[PBEsol] L10 CoNi, external pressure of 10 GPa: lowest optical phonon frequency at Γ (imaginary shown as negative) = 219.8 cm-1
[MACE-MPA-0 (machine-learned potential)] monoclinic LaLuTa2O8 [P2, No. 3]: lowest optical phonon frequency at Γ (imaginary shown as negative) = 16.62 cm-1